First-principles data

crystal & system & functional & remark & result \\
\hline
dried amorphous SiO2, with strained, exposed Si and 1.4 free OH per nm² & C atom (in C4H10Al; bonded to 3 H and C; one of 2 alike) of reacted AlEt3 (split into C4H10Al (on O) and C2H5 (on Si)), coverage 0.69 per nm² & r2SCAN ΔSCF on r2SCAN+rVV10 geometries & its lab check passed, but had no case like this; one small patch, and a learned potential made the glass; the surface is metastable, as it has a lower form; other products may be lower & core-level C 1s binding energy (from the vacuum level of the adsorbate-free surface, calibrated to one measured line) 290.09 eV \\
hydroxylated monoclinic HfO$_{2}$(001) surface (7.6 bridging OH/nm²) & C atom (in C8H25HfN4; bonded to 3 H and N; C-N 1.47 Å; one of 2 alike) of reacted Hf(NMe2)4 (turned into C8H25HfN4 (with H from the slab, on Hf and O)), coverage 0.95 per nm² & PBEsol ΔSCF on r2SCAN+rVV10 geometries & its lab check passed, but had no case like this; other products may be lower & core-level C 1s binding energy (from the vacuum level of the adsorbate-free surface, calibrated to one measured line) 289.93 eV \\
(110) surface of molybdenum with a 2×1 superstructure of oxygen in threefold hollows at half-monolayer coverage & C atom (in CO; bonded to O, and to 3 Mo of the surface) of reacted tricarbonyl(2,3-dimethylbutadiene)ruthenium (split into C8H10O2Ru (on Mo and O) and CO (on Mo)), coverage 0.89 per nm² & PBEsol ΔSCF on r2SCAN+rVV10 geometries & its lab check passed, but had no case like this; other products may be lower & core-level C 1s binding energy (from the Fermi level, calibrated to one measured line) 285.43 eV \\
clean (0001) surface of ruthenium & C atom (bonded to 3 C and Ru; one of 3 alike) of intact adsorbed (2,4-dimethylpentadienyl)(ethylcyclopentadienyl)ruthenium, coverage 0.99 per nm² & PBEsol ΔSCF on r2SCAN+rVV10 geometries & its lab check passed, but had no case like this; partly dissociated, with a bond stretched by over 18% & core-level C 1s binding energy (from the Fermi level, calibrated to one measured line) 284.94 eV \\